First-principles data

Q: What does RPBE give for Si bulk diffusion in W (bcc) (remark: the same calculation in r2SCAN missed its lab check)?
A: The migration barrier of the pair of substitutional Si and a vacancy on W sites is 1.79 eV.